Calculated properties

Task: estimate the optB86b-vdW result for Nb$_2$InCS$_2$ [P-3m1] (anion: S).
Answer: ΔE$_{hydrolysis}$ (to H$_2$S) -0.68 eV per H₂O